DFT results

alpha-GaN, complex formed by a lithium-on-gallium substitution and hydrogen in an interstitial position, charge +1, spin 1, about Cs symmetry, nucleus: Ga with 4 N at 1.91 to 1.96 Å, 3.84 Å from the atom with the most spin, mean of 2 alike
functional: HSE06
⁶⁹Ga nuclear quadrupole coupling eQV_zz/h: -13.7 MHz
quadrupolar asymmetry parameter η_Q: 0.17
net unpaired spin inside the atomic Voronoi polyhedron: 0.000 electrons
s-projected spin magnetization within the atom's PAW sphere: -0.001 electrons
N_d↑ − N_d↓ in the atom's PAW sphere: 0.001 electrons

monoclinic Ga2O3, complex formed by a titanium-on-gallium substitution and hydrogen in an interstitial position, charge +1, spin 1/2, on the Ga site with 6 O at a mean 2.00 Å, about C1 symmetry, nucleus: Ga with 4 O at 1.83 to 1.86 Å, 3.33 Å from the atom with the most spin
functional: PBEsol on HSE06 geometries
remark: the sign means little, as η is near 1
⁶⁹Ga nuclear quadrupole coupling eQV_zz/h: -13.8 MHz